DFT results

Crystal & Space group & System & Method & Remark & Result \\
\hline
NbMoCr$_{3}$C$_{2}$ & No. 8 & - & r²SCAN & doubtful: the average over energy may be far from the value at the Fermi level itself, and can even change the other way & density of states N(E) averaged over approximately E$_{F}$ ± 0.2 eV 0.582 states/eV per atom \\
SnWS$_{3}$Se & No. 160 & - & LDA & - & density of states N(E) averaged over approximately E$_{F}$ ± 0.2 eV 0.086 states/eV per atom \\
niobium & - & - & HSE06 & - & density of states N(E) averaged over approximately E$_{F}$ ± 0.2 eV 1.246 states/eV per atom; mean Fermi velocity ⟨v$_{F}$⟩ 6.733 10⁵ m/s \\
MgW2O6 & P-31m & - & WC & - & density of states N(E) averaged over approximately E$_{F}$ ± 0.2 eV 0.717 states/eV per atom \\
Pt$_{3}$Cu$_{4}$ & No. 160 & (10$\bar{1}$0) plane strained biaxially by +1.5% & PBEsol & - & density of states N(E) averaged over approximately E$_{F}$ ± 0.2 eV 0.509 states/eV per atom; total energy per atom referenced to zero strain 6.228 meV per atom; average in-plane stress (σ$_{xx}$ + σ$_{yy}$)/2 (tensile > 0) 5.055 GPa \\
MnFePt3Ni3 & C2/m & - & PBEsol & - & density of states N(E) averaged over approximately E$_{F}$ ± 0.2 eV 0.744 states/eV per atom; spin polarization around the Fermi energy -28.01 %; G$_{VRH}$ 108.4 GPa; E$_{VRH}$ 281.0 GPa; largest atomic spin magnetic moment 3.418 μB; Poisson's ratio ν$_{H}$ in the Hill approximation 0.296 \\
MnRh5Co2 & I4/mmm & - & PBEsol & - & density of states N(E) averaged over approximately E$_{F}$ ± 0.2 eV 1.415 states/eV per atom; spin polarization around the Fermi energy 7.04 %; G$_{VRH}$ 143.6 GPa; E$_{VRH}$ 359.9 GPa; elastic constant C$_{11}$ 379.4 GPa; elastic constant C$_{12}$ 180.0 GPa \\
chromium ditelluride & No. 58 & - & OFR2 & not the ground state & density of states N(E) averaged over approximately E$_{F}$ ± 0.2 eV 0.495 states/eV per atom; largest atomic spin magnetic moment 2.557 μB \\